First-principles data

Compound	Case	Functional	Remark	Result
otherwise H-saturated Si(110)	reaction SiH2I2(g) → SiH2I* + I* (dissociative adsorption) at two bonded surface atoms (bare Si and bare Si), 1.25 nm² supercell	r²SCAN+rVV10	not checked against measurements	E_ads before reaction (negative = bound) -0.67 eV; energy of reaction, from isolated reactants to product -2.70 eV
gas-phase reaction Al(CH3)3 + Si(OH)(NH2)3 → Al(OSi(NH2)3)(CH3)2 + CH4	second reactant: a molecular model of a silanol on nitride; surface modeled: silicon nitride	ωB97M-V//ωB97X-D3(BJ)	not checked against measurements	H(TS) − H(separated reactants) at 298 K on the singlet (S = 0) surface -32.2 kJ mol⁻¹
initially clean Al(110) after adsorption of 6.7 H atoms per nm²	removal of one surface atom as AlH(g), 0.90 nm² supercell	r²SCAN+rVV10	not checked against measurements; a rebuilt layer, which a real surface needn't reach; an upper bound	energy required for removal at the least strongly held site found, any ligands being taken from the surface 3.66 eV
(101)-oriented alpha-cristobalite SiO2 with 4.9 Q3 Si-OH surface sites per nm²	band of the antisymmetric deformation of CH3 bonded to N (the higher in wavenumber of 2 such; 3 modes per cell) at the reacting site after the step O-Hf(C5H5)(NMe2)2* → O-HfH(C5H5)(NMe2)* + MeN=CH2 (earlier: HfCp(NMe2)3 binds at O-H and loses NMe2 as HNMe2), 1.6 nm² surface cell	rev-vdW-DF2	such values missed their lab check in r2SCAN+rVV10; the product may have lower forms	intensity-weighted average harmonic wavenumber 1444 1/cm
unsupported (100) nanosheet comprising 6 cationic layers of antipolar Pbca-Hf0.5Zr0.5O2	indexed with a = 10.0 Å, b = 5.2 Å, c = 5.1 Å, alternating Hf/Zr planes, (1×2) surface cell, unpassivated	r²SCAN+rVV10	not checked against measurements	γ_surf (mean of both faces) 2.23 J m-2; energy with respect to the bulk monoclinic (P21/c) phase 638.0 meV per cation; polymorph energy of the bulk from which the slab was cut, measured from the monoclinic (P21/c) bulk 21.6 meV per cation; absolute vacuum-level difference between the two surfaces 0.00 eV
C on B's site beside P on N's site in free-standing monolayer h-BN	-	rev-vdW-DF2	depends on the cell's size; a lower bound, as the guest's own compounds aren't counted; not checked against measurements	formation energy when neutral (B-rich, with C from graphite and P from black P) 4.78 eV; formation energy when neutral (N-rich, with C from graphite and P from black P) 4.78 eV
anatase TiO2	Cl interstitial defect (Cl_i)	DD-RSH-CAM	a lower state may be missing; a charge may not be stable; this method missed its lab check	transition level ε(+1/0) measured from the VBM 3.00 eV; transition level ε(+1/0) measured down from the CBM 1.66 eV; transition level ε(0/-1) measured from the VBM 3.09 eV; transition level ε(0/-1) measured down from the CBM 1.57 eV
amorphous In-Zn oxide (In:Zn = 1:3)	In atom (neighbours O at 2.06, 2.20, 2.20, 2.22 and 2.24 Å; nearest metal Zn at 3.39 Å; 5.4 Å from the defect) at an O vacancy (charge +1; the missing O was bonded to 1 In and 3 Zn; nearest metals In at 1.9 Å, Zn at 2.2 Å, Zn at 2.5 Å, Zn at 2.5 Å and In at 3.3 Å)	r²SCAN	not checked against measurements; a learned potential made the glass; it may ionize in a larger cell; this method's Ga and In couplings were 30 to 70% too small in two measured radicals; the isotropic part lacks core polarization; this form is never the stable one in HSE06	isotropic hyperfine parameter a for In-115 130 MHz; smallest-magnitude eigenvalue of the In-115 hyperfine matrix 129 MHz; middle eigenvalue of the In-115 hyperfine matrix (ordered by magnitude) 130 MHz; principal value of A(¹¹⁵In) with the largest magnitude 130 MHz